Task: estimate the r2SCAN result for hexagonal Si11C13 (space group P6_3cm).
Answer: mean electron mass 0.46 m_e

Task: estimate the r²SCAN+rVV10 result for a (10-11)-oriented surface of rhombohedral ordered Ga0.5Al15.5Sb19 (space group R3) (remark: perhaps lowered by a distortion).
Answer: surface energy 0.8 J/m2

Q: What does r²SCAN+rVV10 give for rhombohedral Ti14V8SiCH3Se42 (space group R3) (remark: the magnetic order is undecided)?
A: The largest atomic moment is 2.07 μB, the magnetisation is 0.05 T, the size of the spin polarisation at Fermi level is 26 % and the lead of parallel spins over the best other order is -8 meV per magnetic atom.

Task: estimate the r2SCAN result for monoclinic Sr11CaSi4Se10 (space group P2_1/m).
Answer: net moment 0.0 μB/atom

Task: estimate the r²SCAN+U, with HSE06's ε∞ result for monoclinic GaMoO3 (space group C2/c).
Answer: static permittivity 8

Q: What does HSE06 give for orthorhombic TiO(SO4) (space group Pnma)?
A: The calculated band gap is 5.0 eV.

Task: estimate the r2SCAN result for orthorhombic Cu2GeO3 (space group Pma2).
Answer: shear modulus 15 GPa and Young's modulus 42 GPa

Q: What does LAK give for trigonal Sr21Zn41Si3P40 (space group P3)?
A: The net moment is 0.0 μB/atom.

Task: estimate the r2SCAN result for tetragonal TiNbRh2 (space group I4/mmm) (remark: the magnetic order is undecided).
Answer: net moment 0.0 μB/atom

Q: What does r2SCAN give for SnTa4O11 (space group P2/c)?
A: The shear modulus is 75 GPa and the Young's modulus is 188 GPa.

Task: estimate the r2SCAN result for orthorhombic PaTaC2 (space group Pnma).
Answer: density 13.15 g/cm³, energy above competing phases -89 meV/atom, cohesive energy 8.11 eV/atom and states at Fermi level 0.43 per eV per atom

Task: estimate the r2SCAN result for a (11-1)-oriented surface of monoclinic AgTaO3 (space group C2/m) (remark: perhaps lowered by a distortion).
Answer: surface energy 0.8 J/m2